Relaxed structures from a DFT study of a Si vacancy near the interface of HfO2/SiO2 on Si(110)

They can include metastable forms and reference structures, such as a clean host or a free molecule. Learned potentials proposed many of the starting structures, and made any amorphous part.

A periodic cell (H8Hf68O260Si243, charge -2), relaxed in HSE06:
579
Lattice="10.8885 11.549 0 -10.8885 11.549 0 -0.6497 0.8591 35.8661" pbc="T T T"
Si 2.385 5.862 0.218
Si 2.391 17.407 0.208
Si -2.875 6.006 0.303
Si -4.182 7.984 0.292
Si 6.706 7.976 0.302
Si -8.354 9.865 0.271
Si 2.534 9.865 0.272
Si -2.875 17.549 0.329
Si 1.164 19.458 0.347
Si 1.158 7.918 0.35
Si -2.993 10.05 0.371
Si 7.901 10.04 0.365
Si -4.136 15.517 0.397
Si 6.76 15.515 0.374
Si 6.497 11.934 0.541
Si 8.107 13.601 0.536
Si -8.308 13.693 0.507
Si 2.587 13.689 0.495
Si 1.101 3.948 0.588
Si -9.664 11.778 0.583
Si 1.226 11.782 0.587
Si -4.398 11.939 0.557
Si -2.788 13.605 0.556
Si 1.104 15.492 0.575
Si 3.909 5.966 2.124
Si 3.924 17.515 2.106
Si -5.596 7.919 2.204
Si 5.293 7.905 2.219
Si -7.014 9.806 2.245
Si 3.879 9.8 2.241
Si -1.556 5.986 2.286
Si -0.183 7.932 2.312
Si -1.578 9.873 2.306
Si -5.554 15.62 2.31
Si 5.349 15.619 2.292
Si -1.562 17.527 2.318
Si -0.174 19.464 2.313
Si -1.571 21.398 2.298
Si -1.452 2.098 2.436
Si -5.723 11.764 2.431
Si 5.173 11.753 2.412
Si -6.976 13.732 2.422
Si 3.93 13.729 2.398
Si -0.127 0.165 2.476
Si -0.203 4.061 2.495
Si -0.129 11.732 2.479
Si -1.465 13.655 2.461
Si -0.199 15.607 2.482
Si 2.599 17.536 4.142
Si -2.899 6.015 4.203
Si 2.569 5.987 4.157
Si -4.283 7.907 4.174
Si 1.178 7.902 4.233
Si 6.585 7.881 4.208
Si -8.318 9.792 4.229
Si -2.923 9.835 4.247
Si 2.564 9.799 4.218
Si 7.975 9.796 4.237
Si 6.635 11.733 4.247
Si 6.663 15.624 4.236
Si -2.904 17.54 4.247
Si 1.191 19.438 4.233
Si -9.648 11.729 4.333
Si 1.248 11.743 4.328
Si -4.295 11.76 4.297
Si -8.369 13.714 4.313
Si -2.929 13.679 4.295
Si 2.551 13.713 4.295
Si 7.976 13.662 4.262
Si -4.266 15.623 4.274
Si 1.211 15.641 4.335
Si 1.186 4.092 4.366
Si -1.551 6 6.115
Si -5.573 7.882 6.135
Si 5.227 7.86 6.141
Si 3.945 9.825 6.138
Si 3.942 17.523 6.113
Si -1.542 2.126 6.178
Si 3.823 5.954 6.18
Si -0.157 7.901 6.171
Si -6.938 9.802 6.157
Si -1.536 9.82 6.163
Si 10.712 11.743 6.183
Si -5.679 11.794 6.206
Si -0.172 11.751 6.179
Si 5.299 11.752 6.162
Si -1.532 13.684 6.204
Si 3.96 13.695 6.173
Si -5.662 15.611 6.176
Si -0.169 15.618 6.244
Si 5.329 15.615 6.169
Si -1.538 17.534 6.166
Si -0.153 19.438 6.168
Si -1.534 21.355 6.159
Si -0.216 4.078 6.259
Si -7.079 13.731 6.27
Si 6.586 7.878 8.05
Si 1.238 11.759 8.038
Si 2.397 5.88 8.137
Si -2.753 5.957 8.114
Si -4.204 7.842 8.056
Si 1.243 7.934 8.072
Si -8.299 9.826 8.077
Si -2.92 9.817 8.082
Si 2.597 9.843 8.067
Si 7.963 9.79 8.071
Si -9.672 11.74 8.058
Si -4.281 11.759 8.091
Si 6.672 11.77 8.066
Si -2.908 13.683 8.126
Si 2.592 13.691 8.084
Si -4.286 15.598 8.086
Si 6.73 15.597 8.073
Si -2.92 17.521 8.062
Si 2.599 17.515 8.076
Si 1.24 19.449 8.07
Si 8.091 13.667 8.169
Si -8.546 13.817 8.181
Si 1.222 15.604 8.155
Si 0.684 4.134 8.447
Si -1.01 5.737 9.79
Si -1.149 2.3 9.901
Si -0.179 11.726 9.876
Si -1.479 17.528 9.916
Si -0.23 23.255 9.86
Si -5.588 7.876 9.957
Si -0.121 7.907 9.968
Si 5.203 7.855 9.959
Si -6.954 9.809 10.031
Si -1.521 9.809 9.977
Si 3.93 9.838 10.029
Si -5.673 11.786 9.985
Si 5.304 11.753 9.966
Si -7.094 13.711 10.044
Si -1.484 13.663 10.023
Si 3.94 13.695 10.015
Si -5.643 15.578 10.012
Si 5.375 15.577 10.001
Si 3.963 17.472 10.025
Si -0.132 19.44 9.97
Si -1.533 21.328 9.968
Si 3.828 5.918 10.05
Si -0.158 15.609 10.081
Si -2.534 5.89 11.622
Si -4.032 7.775 11.704
Si -9.763 11.736 11.719
Si 1.155 11.749 11.749
Si 6.673 7.865 11.779
Si 6.783 11.818 11.781
Si 8.299 13.626 11.841
Si 2.417 13.727 11.847
Si -8.66 13.819 11.838
Si -4.072 15.56 11.795
Si 6.981 15.556 11.758
Si -2.829 17.533 11.792
Si 1.275 7.882 11.864
Si -2.86 9.82 11.916
Si 8.023 9.801 11.907
Si -4.252 11.765 11.853
Si 1.268 19.407 11.869
Si 0.759 4.136 11.993
Si 2.46 5.883 12.009
Si -8.356 9.844 11.956
Si 2.542 9.858 11.963
Si -2.806 13.599 11.97
Si 2.584 17.485 11.976
Si 1.065 15.617 12.12
Si 5.257 12 13.529
Si -5.558 15.643 13.515
Si 5.489 15.657 13.491
Si -5.397 7.979 13.592
Si -5.791 12.01 13.588
Si -7.145 13.918 13.562
Si 3.933 13.904 13.556
Si -1.545 5.94 13.741
Si -0.07 7.772 13.749
Si 5.36 7.993 13.683
Si -6.738 9.888 13.693
Si 4.147 9.96 13.702
Si -0.125 11.702 13.68
Si -0.135 23.251 13.662
Si 4.029 6 13.784
Si -1.392 9.678 13.806
Si -1.606 17.531 13.776
Si 4.153 17.546 13.751
Si -0.083 19.325 13.753
Si -1.407 21.229 13.796
Si -1.623 1.924 14.065
Si -1.664 13.439 14.081
Si -0.435 15.531 14.118
Si -0.342 3.973 14.15
O -9.66 11.808 14.646
H -2.633 6.22 14.725
O 1.223 11.836 14.679
H 5.942 12.238 14.801
H -5.09 12.284 14.85
O -4.482 8.323 14.918
H -2.573 17.734 14.891
O 6.33 8.333 14.975
O -7.627 14.328 15.127
O 3.392 14.333 15.094
O 0.827 7.818 15.169
O -5.28 15.486 15.183
O 5.723 15.519 15.172
O 0.803 19.346 15.177
O -2.142 20.868 15.245
O 3.501 5.478 15.297
O -2.111 9.363 15.273
O -6.979 9.612 15.323
O 3.904 9.836 15.345
O 3.598 17.03 15.255
O -2.631 13.025 15.389
O 8.28 13.02 15.365
O 0.241 15.769 15.643
O 0.288 4.195 15.703
Si -6.801 15.575 15.824
Si 4.198 15.589 15.802
Si -3.594 9.235 15.895
Si 7.277 9.232 15.909
O -4.043 10.79 16.083
O 6.874 10.794 16.117
Si -9.621 11.508 16.21
Si 1.236 11.526 16.246
O 0.42 10.144 16.426
O 0.424 21.692 16.414
Si 0.945 8.618 16.547
Si -3.273 12.131 16.596
Si 7.652 12.147 16.589
Si 0.915 20.159 16.551
Si -7.424 9.858 16.829
O -8.157 11.303 16.849
Si 3.461 9.946 16.862
O 2.67 11.36 16.959
O -10.326 12.684 17.007
O 0.485 12.697 17.005
O 2.461 8.686 17.115
O 2.42 20.198 17.147
Si -0.118 4.471 17.212
Si -0.138 16.043 17.172
O -3.697 8.506 17.327
O 7.205 8.501 17.342
O -1.489 16.93 17.347
O -1.47 5.361 17.367
O -6.848 15.466 17.424
O 4.107 15.48 17.401
O -4.347 12.963 17.512
O 6.575 12.984 17.505
O -2.112 11.645 17.629
O 8.811 11.669 17.631
O 0.027 7.992 17.697
O -0.035 19.555 17.686
O 1.061 5.224 18.039
O -0.477 14.718 18.029
O 1.05 16.789 17.988
O -0.462 3.139 18.062
O -6.368 9.884 18.063
O 4.528 9.938 18.086
Si 0.5 1.905 18.39
Si 0.477 13.483 18.384
O -3.819 5.889 18.643
O -3.832 17.434 18.641
Si -2.229 5.756 18.707
Si -2.243 17.303 18.7
O -8.94 13.851 19.016
O 1.938 13.872 18.985
O -1.889 7.338 19.136
Hf -4.022 7.944 19.144
Si -4.364 13.353 19.088
Si 6.544 13.359 19.083
Si -0.382 7.995 19.23
O -1.902 18.876 19.157
Hf -4.026 19.492 19.154
Si -0.399 19.541 19.231
O -3.579 14.718 19.334
O 7.33 14.721 19.346
Hf -7.237 15.261 19.326
Hf 3.67 15.263 19.298
Hf -1.755 11.135 19.471
Hf 9.135 11.133 19.471
O -0.078 0.987 19.633
Si 1.249 5.533 19.631
Si -6.659 9.479 19.62
Si 4.232 9.494 19.632
O -0.097 12.571 19.632
Si 1.245 17.075 19.588
O -6.104 7.906 19.658
O 4.781 7.919 19.654
O -5.871 13.607 19.739
O 5.032 13.612 19.725
O 2.832 17.106 19.812
O 2.836 5.576 19.861
O -3.157 9.624 19.868
O 7.725 9.626 19.874
O 0.577 6.969 20.022
O -0.499 9.437 19.96
O -3.612 12.169 19.956
O 7.282 12.168 19.953
O 0.583 18.513 19.991
O -0.505 20.978 19.968
O -1.884 5.005 20.101
O -8.144 9.795 20.119
O 2.742 9.799 20.12
O -1.892 16.537 20.084
O 0.584 4.358 20.513
O 0.575 15.908 20.477
O -5.868 16.327 20.492
O 5.024 16.334 20.482
Hf -3.889 4.561 20.715
O -5.645 10.139 20.689
O 5.239 10.14 20.716
Hf -3.894 16.105 20.712
O -4.189 6.727 21.008
Hf 1.618 13.025 21.049
O -4.198 18.27 21.007
Hf -9.27 13.013 21.064
O -7.88 14.496 21.129
O 3.014 14.499 21.1
Hf 4.479 6.639 21.391
Hf 4.495 18.191 21.398
O -1.848 11.29 21.517
O 9.045 11.29 21.521
Hf -3.971 10.765 21.569
Hf 6.922 10.768 21.577
O -7.709 12.026 21.784
O 3.177 12.035 21.775
Hf -0.796 4.67 21.937
Hf 4.598 13.653 21.949
Hf -0.795 16.216 21.917
O 3.09 7.969 22.019
O -10.159 11.198 21.988
O 0.727 11.207 21.977
Hf -6.29 13.647 21.961
O 3.094 19.513 22.015
O -1.348 7.457 22.108
Hf -8.399 9.995 22.124
Hf 2.487 10.002 22.124
O -4.495 14.611 22.057
O 6.392 14.618 22.058
O -1.35 19.001 22.101
Hf -0.898 9.438 22.22
Hf -0.898 20.984 22.223
O -2.82 5.034 22.523
O -2.816 16.58 22.514
O -3.103 9.219 22.586
O -5.227 11.999 22.618
O 5.663 12.011 22.616
O -3.1 20.766 22.589
O -1.44 2.888 22.712
O -1.439 14.436 22.697
O 1.015 2.153 22.822
O 3.397 5.584 22.79
Hf -3.162 7.13 22.804
O 1.018 13.71 22.808
O 3.403 17.128 22.782
Hf -3.165 18.676 22.8
O 0.949 8.79 22.933
O 0.95 20.329 22.93
O 0.513 5.564 23.002
O 0.519 17.104 22.982
O -5.286 7.397 23.099
O 5.6 7.399 23.096
Hf -0.747 12.43 23.22
Hf 10.139 12.426 23.231
Hf 1.783 6.989 23.445
Hf 1.785 18.528 23.437
O 3.782 10.023 23.748
O -7.13 14.436 23.714
O 3.758 14.438 23.702
Hf -3.311 14.453 23.745
Hf 7.574 14.453 23.749
O -7.106 10.015 23.751
O -1.094 10.498 23.883
O -2.652 12.53 23.876
O 8.232 12.526 23.878
O -1.094 22.043 23.888
O -4.918 16.23 24.45
O 5.973 16.228 24.455
Hf -6.883 16.381 24.519
Hf 4.009 16.383 24.516
Hf -6.015 8.487 24.615
Hf 4.872 8.491 24.608
O -4.615 10.12 24.633
O 6.273 10.126 24.63
Hf -5.925 11.673 24.566
Hf 4.961 11.678 24.561
Hf -8.98 13.84 24.73
Hf 1.909 13.844 24.721
O -2.564 18.259 24.746
O -2.565 6.715 24.752
O 3.325 7.119 24.834
O -4.835 13.411 24.798
O 6.053 13.415 24.805
O 3.328 18.658 24.827
O -10.692 12.698 25.006
O 0.197 12.703 24.997
O 3.124 12.327 25.247
O 2.085 4.272 25.261
O -7.762 12.321 25.253
O 2.089 15.823 25.257
O 0.685 6.804 25.367
Hf -2.616 10.536 25.396
Hf 8.27 10.534 25.4
O 0.686 18.348 25.357
O -2.946 3.516 25.649
O -2.948 15.066 25.645
Hf -3.748 5.442 26.013
O -5.031 7.083 26
O -1.214 9.193 25.98
Hf -3.752 16.994 26.007
O -5.032 18.635 25.994
O -1.223 20.734 25.982
Hf -1.098 7.321 26.115
Hf -1.097 18.863 26.11
O -1.99 12.016 26.462
O 8.901 12.013 26.464
O 3.889 5.409 26.648
O -6.393 9.225 26.591
O 4.491 9.226 26.585
O -5.648 11.804 26.632
O 5.23 11.803 26.627
O 3.892 16.958 26.649
Hf -4.456 13.894 26.74
Hf 6.435 13.891 26.745
Hf 1.752 5.671 26.796
Hf 1.754 17.222 26.794
O -9.29 13.6 26.884
O 1.597 13.603 26.877
Hf -10.987 12.073 27.047
Hf -0.098 12.075 27.041
O -3.533 9.865 27.073
O 7.35 9.872 27.078
O -6.487 14.111 27.21
O 4.405 14.111 27.212
O -2.309 6.129 27.325
O -2.311 17.676 27.321
O -9.16 10.833 27.375
O 1.727 10.836 27.371
Hf -7.643 12.349 27.409
Hf 3.242 12.351 27.405
O -4.665 15.822 27.407
O 6.228 15.818 27.414
Hf -6.439 7.336 27.458
Hf 4.445 7.337 27.45
O 0.144 4.683 27.576
O 2.431 7.538 27.608
O 0.143 16.232 27.569
O 2.435 19.087 27.604
Hf -5.183 10.206 27.909
Hf 5.695 10.209 27.905
O -0.147 7.431 27.985
O -0.142 18.974 27.98
Hf 1.108 9.04 28.275
Hf 1.109 20.586 28.275
Hf -6.491 15.736 28.431
Hf 4.395 15.737 28.429
O -0.43 1.769 28.472
O 2.458 4.551 28.469
O -0.498 10.466 28.487
O 6.834 13.149 28.502
O -4.06 13.181 28.507
O -0.43 13.317 28.468
O 2.456 16.104 28.468
O -0.498 22.009 28.491
Hf 1.033 3.051 28.704
Hf 1.031 14.602 28.697
O -5.554 8.504 28.933
O 5.323 8.506 28.927
Hf -1.124 5.682 28.985
O -6.608 11.436 29.011
O 4.273 11.437 29.009
Hf -1.128 17.228 28.981
O -5.993 17.617 29.024
O 4.896 17.615 29.029
O -8.267 13.378 29.266
O 2.62 13.382 29.262
O -2.638 4.626 29.73
O -2.849 11.296 29.669
O 8.057 11.289 29.697
O -2.641 16.172 29.728
Si -1.379 10.655 29.845
Si -1.359 22.205 29.861
Si -3.582 12.708 29.962
Si 7.309 12.698 29.966
O 0.189 4.347 30.138
O 1.729 8.953 30.08
O 0.185 15.893 30.133
O 1.736 20.499 30.077
O -6.226 14.846 30.335
O 4.667 14.844 30.327
O -1.663 9.187 30.354
O -1.619 20.744 30.397
O -1.173 6.755 30.643
Hf -5.537 7.228 30.638
Hf 5.351 7.233 30.631
Hf -6.795 12.687 30.592
Hf 4.091 12.688 30.59
O -2.562 13.746 30.631
O 8.321 13.747 30.629
O -1.178 18.299 30.64
O -0.486 11.506 30.878
O -4.869 12.46 30.895
O 6.017 12.453 30.893
O -0.449 23.067 30.872
O -3.676 7.58 31.036
O -3.675 19.149 31.008
Si -2.726 3.747 31.073
Si -2.726 15.295 31.072
Si -2.113 7.919 31.218
Si -2.112 19.465 31.223
O -6.91 8.392 31.38
O 3.978 8.395 31.375
Si 2.386 8.488 31.503
Si 2.386 20.036 31.503
O 0.411 13.872 31.648
O 0.421 2.331 31.656
Si 0.044 3.911 31.713
Si 0.043 15.455 31.707
Si -5.707 15.6 31.732
Si 5.181 15.597 31.727
O 4.829 17.145 31.701
O -6.048 17.151 31.7
O 1.784 7.05 31.933
O -4.109 15.45 31.877
O 6.779 15.455 31.876
O 1.78 18.599 31.929
O -1.509 4.09 32.107
O -7.594 11.781 32.133
O 3.283 11.786 32.129
Si -11.109 12.461 32.147
Si -0.239 12.458 32.144
O -1.509 15.642 32.105
O 1.092 4.674 32.67
O 1.993 9.526 32.66
O 1.094 16.217 32.661
O 1.99 21.076 32.657
O -1.903 8.339 32.762
O -6.467 14.68 32.848
O 4.421 14.667 32.835
O -1.933 19.851 32.781
O 9.282 12.657 32.946
O -1.616 12.672 32.954
Si 2.272 11.036 33.148
O -10.021 11.8 33.116
O 0.853 11.792 33.106
Si 1.272 6.208 33.205
Si -8.607 11.033 33.152
Si 1.273 17.749 33.198
O -0.204 6.623 33.672
O -0.202 18.161 33.672
Si -1.323 7.685 34.101
Si -1.324 19.215 34.114
O 2.247 6.425 34.496
Si -1.928 12.71 34.536
Si 8.962 12.701 34.526
Si -6.534 14.63 34.483
Si 4.357 14.619 34.47
O 2.252 17.965 34.487
O -8.151 10.932 34.711
O 2.728 10.944 34.708
O -2.494 6.902 34.883
O -2.717 11.346 34.928
O 8.178 11.334 34.921
O 8.143 14.042 34.935
O -2.475 18.43 34.924
H -5.721 8.817 34.957
O -0.635 8.83 35.01
H 5.163 8.796 34.971
O -5.851 13.261 35.027
O 5.042 13.251 35.012
O -2.738 14.052 34.961
O -8.074 14.637 34.967
O 2.816 14.628 34.952
O -5.767 15.976 34.979
O 5.124 15.966 34.962
O -0.631 20.37 35.007
O -0.505 1.259 35.241
O -0.501 12.803 35.242
H -0.495 4.639 35.316
H -0.486 16.18 35.298
